PBEsol run on monoclinic NaLiH4O2BrI (space group Pm) (remark: doubtful: the cell and its end members may not have kept one structure) finished: energy of mixing from Li2H4O2BrI and Na2H4O2BrI in the Pmm2 structure = -0.795 meV/atom